Computed values

According to DFT (PBE), AgCuS2 (P21/c) has a V/N of 19.4 Å³/atom.

According to r2SCAN meta-GGA, Cd3Hg2SeTe4(100) surface (I-4m2) (4.6 Å film) has an E_vac − E_VBM of 5.47 eV.

According to r2SCAN meta-GGA, a neutral lead-site vacancy in SnPb2Si3Ge6 (P31m) (36-atom cell, from the pure elements) has a formation energy E_f of 1.17 eV.

At the DFT-LDA level, InLiO (P4/mmm) shows a mean density of states in a window of roughly ±0.4 eV centred on E_F of 0.160 states/eV per atom.

According to HSE06@PBE, a (110) surface slab of indium phosphide (about 10 Å thick, with As for the outermost P) has an E_vac − E_VBM of 5.28 eV.

According to r2SCAN meta-GGA, ScGaO3 (R3c) (remark: doubtful: it includes the strain energy of another functional's geometry) has a formation energy referenced to the R-3c phases of Sc2O3 and Ga2O3 of 29.91 meV atom⁻¹.

According to PBE0@PBE, the (110) surface of tetragonal SiS2 (I-42d) (11.4 Å film) has a computed minimum direct band gap of 4.307 eV.

According to DFT-LDA, a 2D sheet of Janus SnSSe (3 layers) (remark: doubtful) has an E_vac − E_VBM of 6.51 eV.